[GGA-PBEsol] In3AlP3As (Pmm2, no. 25), neutral vacant Al site, 32 atoms per supercell (remark: doubtful: the moment doesn't fit the electron count, so bands are partly filled on this k-mesh): net spin moment of the cell = 0.735 μB, largest spin moment on one atom = 0.098 μB
[vdW-DF2] MgCd2ZnTe4 (Pmm2, no. 25), neutral vacant Mg site, 32 atoms per supercell (remark: doubtful: the moment doesn't fit the electron count, so bands are partly filled on this k-mesh): net spin moment of the cell = 0.575 μB, largest spin moment on one atom = 0.095 μB
[GGA-PBEsol] MoNi7 (Fm-3m, no. 225), substitutional Pb on the Mo site, 1 out of 4 (remark: doubtful: two programs disagree under PBEsol): net spin moment of the cell = 6.606 μB
[GGA-PBEsol] inverse spinel NiAl2O4 (Imma, no. 74), neutral Ni-on-Al antisite (6-fold site), 28 atoms per supercell: net spin moment of the cell = 9 μB, largest spin moment on one atom = 1.387 μB
[LDA+U] LiNbO2 (P6_3/mmc, no. 194), substitutional Pd on the Nb site, 1 out of 8 (remark: doubtful): net spin moment of the cell = 0.178 μB, largest spin moment on one atom = 0.024 μB
[r2SCAN+rVV10] BaLa2FeS5 (I4/mcm, no. 140), neutral vacant La site, 36 atoms per supercell: net spin moment of the cell = 19 μB, largest spin moment on one atom = 3.552 μB
[HLE17] Mo2SSe3 (Pmm2, no. 25), substitutional Fe on the Mo site (site 3 of 4), 1 out of 8: net spin moment of the cell = 2.006 μB, largest spin moment on one atom = 2.739 μB
[r2SCAN+rVV10] open-framework Si (Si24), W substitutional (site 2 of 3), 1 out of 36: net spin moment of the cell = 2 μB, largest spin moment on one atom = 1.179 μB
[HISS] L12 CrPt3 (Pm-3m, no. 221), substitutional Bi on the Pt site, 1 out of 24 (remark: doubtful): net spin moment of the cell = 34.25 μB
[BLYP] beta-Sr2SiO4 (P21/c), Rb substituting for Sr (8-fold site), 1 in 8: net spin moment of the cell = 0.999 μB, largest spin moment on one atom = 0.175 μB
[HSE] Sc5Al3N8 (P2/m), Hg substituting for Al (site 1 of 2), 1 in 6 (remark: doubtful): net spin moment of the cell = 0.500 μB, largest spin moment on one atom = 0.110 μB
[rMS-RPBEl] K3AuSe2 (R-3c, no. 167), neutral vacant K site, 24 atoms per supercell: net spin moment of the cell = 1.002 μB, largest spin moment on one atom = 0.083 μB
[r²SCAN] Hf2SnSe6, V substituting for Sn in a sheet, 1 in 4: net spin moment of the cell = 1 μB, largest spin moment on one atom = 1.172 μB
[r2SCAN+D3(BJ)] TiSn3S6Se2 (P3m1, no. 156), substitutional In on the Sn site (site 3 of 3), 1 out of 12 (remark: doubtful: the moment doesn't fit the electron count, so bands are partly filled on this k-mesh): net spin moment of the cell = 0.778 μB, largest spin moment on one atom = 0.183 μB
[r²SCAN] Mg3Cd2Zn3S8 (Pm, no. 6), substitutional In on the Mg site (site 3 of 3), 1 out of 6 (remark: doubtful: the moment doesn't fit the electron count, so bands are partly filled on this k-mesh): net spin moment of the cell = 0.705 μB, largest spin moment on one atom = 0.167 μB
[LDA+U] LaNiO6At (P312, no. 149), neutral O self-interstitial, 27 atoms per supercell (remark: doubtful: the moment doesn't fit the electron count, so bands are partly filled on this k-mesh): net spin moment of the cell = 0.946 μB, largest spin moment on one atom = 0.112 μB
[TASK] InTe (I4/mcm, no. 140), substitutional Gd on the In site (4-fold site), 1 out of 16: net spin moment of the cell = 7.058 μB, largest spin moment on one atom = 6.811 μB
[BLYP] Ba2BiTaO6 (R-3, no. 148), substitutional Ag on the Bi site, 1 out of 4 (remark: doubtful: the moment doesn't fit the electron count, so bands are partly filled on this k-mesh): net spin moment of the cell = 1.065 μB, largest spin moment on one atom = 0.418 μB
[HSE] Cu4CrSe4 (I-42m, no. 121), substitutional W on the Cr site, 1 out of 4: net spin moment of the cell = 8 μB, largest spin moment on one atom = 3.246 μB
[N12] LiFeAl2O6 (C2/m, no. 12), substitutional Ru on the Fe site, 1 out of 5 (remark: not the ground state; doubtful: the moment doesn't fit the electron count, so bands are partly filled on this k-mesh): net spin moment of the cell = 14.79 μB, largest spin moment on one atom = 2.243 μB
[vdW-DF-cx] tetragonal SiS2, substitutional Bi on the Si site, 1 out of 16: net spin moment of the cell = 1 μB, largest spin moment on one atom = 0.182 μB
[GGA-PBEsol] BPSe4 (I-4, no. 82), neutral Se-on-B antisite, 30 atoms per supercell (remark: doubtful: the moment doesn't fit the electron count, so bands are partly filled on this k-mesh): net spin moment of the cell = 0.690 μB, largest spin moment on one atom = 0.146 μB
[HSE] Ba2Si (P31m, no. 157), substitutional Ga on the Si site (3-fold site), 1 out of 9: net spin moment of the cell = 1 μB, largest spin moment on one atom = 0.356 μB
[r2SCAN+rVV10] K4CdCl6 (R-3c, no. 167), neutral vacant K site (6-fold site), 44 atoms per supercell: net spin moment of the cell = 0.973 μB, largest spin moment on one atom = 0.061 μB
[optB88-vdW] TeI4 (P-1, no. 2), neutral vacant I site (site 4 of 4), 30 atoms per supercell: net spin moment of the cell = 1 μB, largest spin moment on one atom = 0.400 μB
[r²SCAN] CuZn2AlTe4 (I-42m, no. 121), substitutional Pb on the Al site, 1 out of 5: net spin moment of the cell = 1 μB, largest spin moment on one atom = 0.105 μB
[r²SCAN] Rh2O3(II)-type Fe2O3, substitutional Se on the O site (site 1 of 2), 1 out of 24 (remark: doubtful: the run may have ended in a false, metastable or unconverged electronic or spin state): net spin moment of the cell = 71.99 μB
[LDA] In3Ga4AlSb8 (Cm, no. 8), neutral Sb-on-In antisite (site 1 of 3), 48 atoms per supercell (remark: doubtful: the moment doesn't fit the electron count, so bands are partly filled on this k-mesh): net spin moment of the cell = 0.594 μB, largest spin moment on one atom = 0.085 μB
[HSE] Ag3CuCo2Sn2 (R-3m, no. 166), neutral vacant Sn site, 32 atoms per supercell (remark: doubtful): net spin moment of the cell = 14.92 μB
[r²SCAN] Mn2CoAl (F-43m, no. 216), substitutional In on the Co site, 1 out of 8 (remark: doubtful: the moment doesn't fit the electron count, so bands are partly filled on this k-mesh): net spin moment of the cell = 61.33 μB, largest spin moment on one atom = 3.842 μB
[PBEsol+D3] 4H-ZnS (P6_3mc, no. 186), substitutional As on the Zn site (site 2 of 2), 1 out of 16: net spin moment of the cell = 1 μB, largest spin moment on one atom = 0.245 μB
[r2SCAN+rVV10] gamma-GaSe, substitutional Ru on the Se site (site 2 of 2), 1 out of 14: net spin moment of the cell = 2 μB, largest spin moment on one atom = 1.685 μB